formula	case	theory	remark	result
indium gallium oxide (amorphous, 1 In per 1 Ga)	O atom (bonded to 2 In and 1 Ga; 2.90 Å from the defect) at an O vacancy holding one H (charge +1; as H on metal; the missing O was bonded to 2 In and 2 Ga; nearest metals Ga at 2.1 Å, In at 2.2 Å, Ga at 2.4 Å, In at 2.9 Å and In at 3.4 Å)	LAK on r2SCAN geometries	such values missed their lab check; a learned potential made the glass; the structure isn't a minimum in HSE06	NQCC C_Q for ¹⁷O 5.40 MHz
indium zinc oxide (amorphous, 1 In per 3 Zn)	O atom (bonded to 2 In and 2 Zn; 3.15 Å from the defect) (the higher in coupling of 2 such) at an O vacancy holding one H (charge -1; as H on metal; the missing O was bonded to 2 In and 1 Zn; nearest metals Zn at 1.9 Å, In at 2.1 Å, In at 2.2 Å, Zn at 2.6 Å and Zn at 2.9 Å)	HSE06 on r2SCAN geometries	such values missed their lab check; a learned potential made the glass; it may ionize in a larger cell; metals trap two of the electrons, and in HSE06 such forms are almost never as stable as charge +1	NQCC C_Q for ¹⁷O 3.83 MHz
gallium zinc oxide (amorphous, 1 Ga per 1 Zn)	O atom (bonded to 3 Ga; 3.63 Å from the defect) at interstitial H (charge +1; as a hydroxyl; nearest metals Ga at 2.4 Å, Zn at 2.6 Å, Zn at 2.6 Å, Ga at 2.6 Å and Zn at 2.7 Å)	DFT (r2SCAN)	such values missed their lab check; a learned potential made the glass	NQCC C_Q for ¹⁷O 6.40 MHz; ηQ 0.56
amorphous Ga-Zn oxide (Ga:Zn = 5:1)	O atom (bonded to 2 Ga and 1 Zn; 3.71 Å from the defect) at an O vacancy holding one H (charge -1; as H on metal; the missing O was bonded to 3 Ga; nearest metals Ga at 1.8 Å, Ga at 1.8 Å, Ga at 1.9 Å, Zn at 3.6 Å and Ga at 3.6 Å)	LAK on r2SCAN geometries	such values missed their lab check; a learned potential made the glass; metals trap two of the electrons	NQCC C_Q for ¹⁷O 4.81 MHz
indium zinc oxide (amorphous, 1 In per 2 Zn)	O atom (bonded to 2 In and 2 Zn; 2.49 Å from the defect) at an O vacancy with two H 4.1 and 4.2 Å away (charge 0; as two H on metals; the missing O was bonded to 4 In; the metals nearest to the vacant site are In at 2.3 Å, In at 2.6 Å, In at 2.6 Å, In at 2.8 Å and Zn at 3.0 Å)	LAK on r2SCAN geometries	such values missed their lab check; a learned potential made the glass	NQCC C_Q for ¹⁷O 2.74 MHz
gallium zinc oxide (amorphous, 2 Ga per 1 Zn)	O atom (bonded to 3 Ga at 1.85 to 1.98 Å), quenched sample no. 7, free of defects	LAK on r2SCAN geometries	such values missed their lab check; a learned potential made the glass	NQCC C_Q for ¹⁷O 5.32 MHz
amorphous In-Ga-Zn-O (In:Ga:Zn = 1:2:1)	O atom (bonded to 1 In and 2 Ga; 2.59 Å from the defect) at interstitial H (charge -1; as a hydroxyl; nearest metals Ga at 2.5 Å, Ga at 2.5 Å, Ga at 2.8 Å, In at 2.8 Å and In at 3.0 Å)	HSE06 on r2SCAN geometries	such values missed their lab check; a learned potential made the glass; it may ionize in a larger cell; metals trap two of the electrons, and in HSE06 such forms are almost never as stable as charge +1; includes a lasting rearrangement of the glass	NQCC C_Q for ¹⁷O 5.32 MHz
indium gallium oxide (amorphous, 1 In per 5 Ga)	O atom (bonded to 3 Ga; 3.12 Å from the defect) at an O vacancy (charge 0; the missing O was bonded to 3 Ga; nearest metals Ga at 1.5 Å, Ga at 1.6 Å, Ga at 2.1 Å, Ga at 3.3 Å and Ga at 3.4 Å)	DFT (r2SCAN)	such values missed their lab check; a learned potential made the glass	NQCC C_Q for ¹⁷O 5.52 MHz; ηQ 0.63
amorphous In-Ga-Zn oxide (In:Ga:Zn = 1:3:6)	O atom (bonded to 1 In, 1 Ga and 1 Zn at 1.83 to 2.06 Å), defect-free, quenched sample 8	LAK on r2SCAN geometries	such values missed their lab check; a learned potential made the glass	NQCC C_Q for ¹⁷O 4.06 MHz
amorphous In-Ga-Zn oxide (In:Ga:Zn = 3:2:1)	O atom (bonded to 3 In and 1 Zn; 3.96 Å from the defect) at interstitial H (charge +1; as a hydroxyl; nearest metals Ga at 2.3 Å, Zn at 2.5 Å, Ga at 2.7 Å, In at 2.7 Å and Ga at 3.0 Å)	HSE06 on r2SCAN geometries	such values missed their lab check; a learned potential made the glass	NQCC C_Q for ¹⁷O -2.49 MHz
amorphous In-Ga-Zn-O (In:Ga:Zn = 3:1:2)	O atom (bonded to 2 Ga and 2 Zn; 3.19 Å from the defect) at an O vacancy holding two H (charge 0; as two H on metals; the missing O was bonded to 2 In, 1 Ga and 1 Zn; nearest metals In at 2.0 Å, In at 2.2 Å, Ga at 2.3 Å, Zn at 2.8 Å and Ga at 3.3 Å)	DFT (r2SCAN)	such values missed their lab check; a learned potential made the glass; includes a lasting rearrangement of the glass	NQCC C_Q for ¹⁷O -3.96 MHz; ηQ 0.77
gallium zinc oxide (amorphous, 1 Ga per 5 Zn)	O atom (of a hydroxyl; neighbours Ga at 1.85 Å (which has 4 O), Zn at 1.93 Å (4 O); H at 1.012 Å; 1.01 Å from the defect) at interstitial H (charge -1; as a hydroxyl; nearest metals Ga at 2.2 Å, Ga at 2.5 Å, Zn at 2.6 Å, Zn at 2.6 Å and Zn at 2.9 Å)	LAK on r2SCAN geometries	such values missed their lab check; a learned potential made the glass; it may ionize in a larger cell; metals trap two of the electrons, and in HSE06 such forms are almost never as stable as charge +1	NQCC C_Q for ¹⁷O 4.81 MHz; ηQ 0.72
amorphous In-Ga-Zn-O (In:Ga:Zn = 1:3:2)	O atom (bonded to 3 Ga; 3.14 Å from the defect) at an O vacancy (charge 0; the missing O was bonded to 2 Ga and 1 Zn; nearest metals Ga at 1.7 Å, Ga at 1.7 Å, Zn at 2.8 Å, Ga at 3.2 Å and Ga at 3.3 Å)	LAK on r2SCAN geometries	such values missed their lab check; a learned potential made the glass	NQCC C_Q for ¹⁷O 4.63 MHz
indium zinc oxide (amorphous, 2 In per 1 Zn)	O atom (bonded to 3 In; 3.79 Å from the defect) at interstitial H (charge -1; as H on metal; nearest metals Zn at 1.6 Å, Zn at 1.8 Å, Zn at 2.9 Å, In at 2.9 Å and In at 3.1 Å)	DFT (r2SCAN)	such values missed their lab check; a learned potential made the glass; usually not the lowest form at this charge	NQCC C_Q for ¹⁷O 2.61 MHz; ηQ 0.57
amorphous In-Ga-Zn-O (In:Ga:Zn = 2:3:1)	O atom (bonded to 1 In and 2 Ga; to 1 In, 2 Ga and 1 Zn without the defect; 2.38 Å from the defect) at interstitial H (charge +1; as a hydroxyl; nearest metals Zn at 2.5 Å, In at 2.7 Å, Zn at 2.7 Å, In at 2.8 Å and Ga at 3.1 Å)	DFT (r2SCAN)	such values missed their lab check; a learned potential made the glass; includes a lasting rearrangement of the glass; the sign means little, as η is near 1	NQCC C_Q for ¹⁷O -1.69 MHz; ηQ 0.92
indium zinc oxide (amorphous, 1 In per 1 Zn)	O atom (bonded to 2 In and 2 Zn; 2.76 Å from the defect) at interstitial H (charge -1; as H on metal; nearest metals Zn at 1.7 Å, Zn at 1.8 Å, Zn at 2.8 Å, Zn at 3.1 Å and In at 3.5 Å)	LAK on r2SCAN geometries	such values missed their lab check; a learned potential made the glass; usually not the lowest form at this charge	NQCC C_Q for ¹⁷O 1.24 MHz